aqueous-phase SnF$_3$-OSi(OH)$_3$, before any attack on the bond shown by the dash by B3LYP-D4/C-PCM -> Sn–O(leaving group) distance 1.927 angstrom
interstitial H in amorphous Ga-Zn oxide (Ga:Zn = 1:2), mean over 4 sites with 1 Ga + 1 Zn around the site by HSE06 hybrid DFT (remark: a learned potential made the glass; not checked against measurements; in r2SCAN it would probably ionise first at some sites) -> E$_a$,min of a single metal-to-metal H hop, q = -1 0.85 eV
amorphous In-Ga-Zn-O (In:Ga:Zn = 1:1:4), O atom (bonded to 1 In and 3 Zn; 2.59 Å from the defect) at interstitial H (charge -1; as a hydroxyl; nearest metals Zn at 2.3 Å, Zn at 2.7 Å, Zn at 2.7 Å, Ga at 2.8 Å and In at 2.8 Å) by HSE06 on r²SCAN geometries (remark: such values missed their lab check; a learned potential made the glass; metals trap two of the electrons, and in HSE06 such forms are almost never as stable as charge +1; includes a lasting rearrangement of the glass) -> C_Q (e²qQ/h) of ¹⁷O 4.10 MHz
the gas-phase oxidative addition RhH(PF3)3 + SiH2Cl2 → RhH(SiH2Cl)Cl(PF3)3 by transition-state theory with Eckart tunneling on ωB97M-V//ωB97X-D3(BJ) (remark: this method missed its lab check on rates; may be far slower at low pressure) -> common logarithm of the limiting high-pressure reaction probability per collision at 100 °C -10.7, common logarithm of the limiting high-pressure reaction probability per collision at 200 °C -9.9, common logarithm of the limiting high-pressure reaction probability per collision at 300 °C -9.4, common logarithm of the limiting high-pressure reaction probability per collision at 400 °C -9.0
MgZn$_7$Se$_8$ in F$\bar{4}$3m, H replacing Se, an ordered alloy, on the 16e site with 3 Zn + 1 Mg neighbours at a mean 2.47 Å, with the pure elements as reservoirs by rev-vdW-DF2 with HSE06 band edges (remark: not checked against measurements) -> formation energy with the Fermi level at midgap 2.60 eV, defect charge state q (E$_F$ at midgap) 1 e
Ga_Si defect near the interface of Si$_3$N$_4$ with the polar faces of GaN, 1.7 Å into the amorphous Si3N4 from interface 1, the Ga face, (0001), of GaN against Si3N4, at a site bonded to 4 N by r2SCAN meta-GGA (remark: one site in one model; one charge is only metastable; the glass itself may hold the carrier; involves a charge at which the stack's own anions bond to each other; the same calculation in HSE06 missed its lab check) -> trap energy E$_T$ − E$_V$ for the +1/0 transition, with respect to the GaN valence band -0.38 eV
*CH$_3$OH → *CH$_2$OH + *H on Mo(110) predosed with chlorine to 8.9 atoms nm⁻², 1.12 nm² cell by harmonic transition-state theory on rev-vdW-DF2 (remark: this method missed its lab check on clean surfaces' barriers; the layer rearranges into a higher form than its reference, and a lower one may exist) -> log10(k$_f$/s⁻¹) at 200 °C -4.4, log10(k$_f$/s⁻¹) at 300 °C -1.9, log10(k$_f$/s⁻¹) at 400 °C -0.1, log10 of the reverse rate constant in s⁻¹ at 300 °C, per site at unit coverages 9.6, log₁₀ of the reaction probability per gas-surface collision at 300 °C, without blocking by the layer -14.8
InF$_3$(01$\bar{1}$2) surface, reaction In* + F* + H2O(g) → In(OH)* + HF(g) at a top In atom (originally bonded to 6 F), 1.17 nm² cell by r²SCAN+rVV10 (remark: not checked against measurements) -> reaction energy of the ligand uptake step 0.10 eV
cubic BAs in F$\bar{4}$3m, Ti replacing B, net spin 0 μB at charge +1 and 1 μB at charge 0, in a metastable form at charge 0 by r2SCAN meta-GGA (remark: it has rearranged away from the named sites; such energies were too low in their lab check) -> vertical transition energy for radiative electron capture, initial charge state +1 0.61 eV, vertical excitation energy from the defect level to the CBM, initial charge state 0 0.96 eV, vertical emission energy for radiative hole capture at charge state 0 0.41 eV, vertical photoionization energy for hole emission from charge state +1 0.76 eV
Al$_2$Sc in Fd$\bar{3}$m, freestanding 1.83-nm-thick (100)-oriented thin film, 19 atomic layers, both faces Al-terminated, 300 K, current along the less conductive in-plane <110> axis by RPBE on rescaled r²SCAN geometries (remark: not checked against measurements) -> G$_{ball}$/W 8.36 G₀/nm, ballistic electrical conductance divided by cross-section area 0.350 ×10¹⁵ S/m², ratio of ballistic conductance per cross-sectional area to that of the bulk 0.657, CRTA conductivity divided by the bulk value at identical τ 0.463
[Ge(HPO$_4$)(H$_2$PO$_4$)(OH)$_3$(H$_2$O)]2− in water, octahedral, singlet, ligand bound by 2 phosphoryl O, protonated at phosphoryl O ×3; ligand, in any protonation state: phosphate by B3LYP-D4/C-PCM with no outer waters -> max. harmonic vib. freq. 3806 cm⁻¹
polar orthorhombic ZrO$_2$ (space group 29) with cation-site La at 6.25% and compensating O vacancies on 1.56% of the O sublattice, clamped to the polar phase's (001) plane at -1% biaxial strain, in its own lowest orientation, one quasi-random Zr30La2O63 cell by GGA-PBEsol (remark: not checked against measurements) -> film energy relative to the polar orthorhombic phase (Pca2_1) film 0.0 meV per formula unit
pristine Cu(100), surface Cu atom (bonded to 8 Cu, and to Ge of the adsorbate; level with the adsorbate-free surface's top heavy atom) beside reacted GeH4 (split into GeH3 (on Cu) and H (on Cu)), coverage 0.99 per nm² by r²SCAN on r²SCAN+rVV10 geometries (remark: other products may be lower) -> ground-state Bader charge of Cu 0.00 e, Bader charge of Cu with the core hole (hole charge included) 0.47 e
hydroxylated (001) face of monoclinic-phase HfO$_2$ bearing 7.6 bridging OH groups per square nanometer, C atom (in C9H17N2Zr; bonded to 3 H, N and Zr) of the adsorbed product of the step O-H* + ZrCp(NMe2)3 → O-Zr(C5H5)(NMe2)2* + HNMe2, coverage 0.95 per nm² by HSE06 ΔSCF on r²SCAN+rVV10 geometries (remark: not checked against measurements; the product may have lower forms) -> C 1s binding energy shift with respect to C bound to 3 H and one N in gas-phase CpZr(NMe2)3 0.30 eV
reaction Al(iPr-amd)* → Al* + iPr-amd* on Al/Cu-terminated θ-CuAl2(101), iPr-amd: N,N'-diisopropylacetamidinate by optB88-vdW//rev-vdW-DF2 (remark: this method puts whole depositions too far uphill) -> surface reaction energy ΔE, each adsorbate in its own cell 0.17 eV
pristine Pt(111), ordered monolayer of the amine C12H27N (R-NH2 → RNH2*, R = dodecyl), 3.75 molecules per nm², 1 per cell by optB88-vdW on rev-vdW-DF2 geometries (remark: not checked against measurements; noisy by about 0.05 eV) -> substrate workfunction (WF) before SAM deposition 6.00 eV